## Cmcm ScGe2(010) on Fm-3m NaCl(100)
r²SCAN+rVV10 results
remark: this method failed a lab check: work of separation
work of separation: 0.92 J/m²

## Fe3Si on Si(111), with segregated Ge
r²SCAN with HSE06 band edges results
remark: this method failed its lab check
electron barrier: 0.43 eV
hole barrier: 0.69 eV

## IrO2(110)–Ru(0001) interface
r²SCAN+rVV10 results
remark: this method failed its lab check
work of separation: 2.95 J/m²
work of adhesion (at most twice the metal's surface energy): 2.95 J/m²
contact angle: 95 degrees

## δ-NbN(100) deposited on c-BN(100)
r²SCAN+rVV10 results
remark: this method failed a lab check: work of separation
work of separation: 2.81 J/m²

## AlGaSb (Al fraction 0.3125)–AlGaSb (Al fraction 0.4375) heterointerface, pseudomorphic on Al0.4375Ga0.5625Sb(001)
HSE06+SOC results
electron barrier from the first layer into the second: 0.115 eV
hole barrier from the first layer into the second: 0.061 eV
calculated first layer's gap: 0.949 eV
calculated second layer's gap: 1.125 eV

## Ta3Ir gate electrode on ZrO2
r²SCAN with HSE06 band edges results
remark: a learned potential made the glass; doubtful
hole barrier: 3.933 eV

## amorphous Al0.6Nd0.4O1.09N0.27 on GaN
r²SCAN with hybrid band edges results
remark: a learned potential made the glass; 4f levels left out
hole barrier: -0.086 eV

## P63/mmc Ta3AlC2(0001) on P21/c La2SiO5(010)
r²SCAN+rVV10 results
remark: this method failed a lab check: work of separation
work of separation: 1.30 J/m²

## P4/nmm LaCuOS(102) on I-4 ZnAl2Te4(100)
r²SCAN+rVV10 with HSE06 band edges results
valence offset (film less substrate): 1.32 eV
conduction offset (film less substrate): 1.98 eV

## hexagonal Sc5Ge3(0001) on a monoclinic Te2O5(100) substrate
r²SCAN+rVV10 with HSE06 band edges results
remark: this method failed a lab check: a barrier's change between two metals on one substrate
electron barrier: 0.03 eV
hole barrier: 3.31 eV

## YAu on AlSb(110)
r²SCAN results
interface energy: -0.14 J/m²

## Al(100)–1L HfSe2 interface
r²SCAN+rVV10 with HSE06 band edges results
remark: this method failed a lab check: a barrier's change between two contacts, against spectra
electron barrier: 0.272 eV
hole barrier: 0.864 eV

## P42/mnm IrO2(110) on R-3m SrNiF6(11-20)
r²SCAN+rVV10 with HSE06 band edges results
remark: this method failed a lab check: a barrier's change between two metals on one substrate
electron barrier: 0.56 eV
hole barrier: 3.28 eV

## Y0.7Zr0.3O1.65 on top of GaN
r²SCAN with hybrid band edges results
remark: a learned potential made the glass
hole barrier: 1.27 eV

## B in place of Ge or Si at the interface of Si0.5Ge0.5 on Si(111), 0.65×10¹⁴ per cm²
r²SCAN results
remark: the alloy is an ordered stand-in
segregation energy (from the interior of Si): -0.24 eV
segregation energy (from the interior of Si0.5Ge0.5): 0.03 eV

## tetragonal Ti3Ge(100) on an orthorhombic MgSiN2(010) substrate
r²SCAN+rVV10 with HSE06 band edges results
remark: this method failed a lab check: a barrier's change between two metals on one substrate
electron barrier: 2.37 eV
hole barrier: 3.22 eV

## orthorhombic ZrGe2(010) on a monoclinic Cu2GeSe3(010) substrate
r²SCAN+rVV10 with HSE06 band edges results
remark: this method failed a lab check: a barrier's change between two metals on one substrate
electron barrier: -0.02 eV
hole barrier: 0.51 eV

## MoIr contact to Cd2SeTe(110)
r²SCAN results
interface energy: 1.50 J/m²

## Al on SiGe(110)
r²SCAN with HSE06 band edges results
electron barrier: 0.81 eV
hole barrier: 0.22 eV

## P213 PtAl(100) on I-43d Sc4C3(100)
r²SCAN+rVV10 results
shortest distance across: 2.04 Å

## Pnma Ca2SiO4(100) on Fm-3m GeTe(110)
r²SCAN+rVV10 with HSE06 band edges results
valence offset (film less substrate): -3.57 eV
conduction offset (film less substrate): 2.08 eV

## Al3Ti on amorphous ZrO2
r²SCAN results
remark: a learned potential made the glass
work function of the parted electrode: 4.131 eV
unrelaxed work of separation: 2.127 J/m²

## cubic TiW(100) [bcc (100)] on a cubic ScN(100) substrate
r²SCAN+rVV10 with HSE06 band edges results
remark: this method failed a lab check: a barrier's change between two metals on one substrate
electron barrier: 0.02 eV
hole barrier: 0.90 eV

## P4/nmm TmOI(001) on Pmc21 InGaN2(010) [wurtzite (10-10)]
r²SCAN+rVV10 results
work of separation: 0.33 J/m²
shortest distance across: 3.30 Å
interface dipole: -0.66 eV

## Cmmm BiTi8O7(010) on P63/mmc SrCuAs(10-12)
r²SCAN+rVV10 results
shortest distance across: 2.65 Å
interface dipole: 0.03 eV

## hexagonal Nb3S4(10-10) deposited on tetragonal MoO2(001)
r²SCAN+rVV10 results
work of separation: 1.76 J/m²
shortest distance across: 1.97 Å
contact potential: -0.68 eV

## monolayer arsenene stacked on monolayer InSe
r²SCAN+rVV10 with HSE06 band edges results
remark: this method failed a lab check: barrier for holes
hole barrier from the lower sheet into the upper: -0.727 eV

## tetragonal LaCuOSe(100) on a post-perovskite CaPtO3(010) substrate
r²SCAN+rVV10 with HSE06 band edges results
valence offset (film less substrate): 1.69 eV
conduction offset (film less substrate): 1.20 eV

## Ti2AlN on GaN(000-1)
r²SCAN results
interface energy: -1.56 J/m²

## tetragonal WB(001) on a monoclinic AlNbO4(110) substrate
r²SCAN+rVV10 with HSE06 band edges results
remark: this method failed a lab check: a barrier's change between two metals on one substrate
electron barrier: 1.28 eV
hole barrier: 3.83 eV

## cubic ErSb(100) deposited on orthorhombic BaTiO3(100)
r²SCAN+rVV10 results
remark: this method failed a lab check: work of separation
work of separation: 1.10 J/m²

## orthorhombic Te2SO7(010) on a tetragonal BaTe2(100) substrate
r²SCAN+rVV10 with HSE06 band edges results
valence offset (film less substrate): -2.32 eV
conduction offset (film less substrate): 1.43 eV